* Au8Al in C2/m: HSE06 calculated E_gap 0.0 eV
* TaNbMoMn in P4mm, (110) surface, film 8.8 angstroms in thickness: PBEsol calculated E_gap 0.0 eV
* Ca4In2O in I41/amd, (001) surface, film 6.8 angstroms in thickness: HSE06 calculated E_gap 0.0 eV
* V2Pd3 in I4/mmm, (110) surface, 3.8 Å film: HISS calculated E_gap 0.0 eV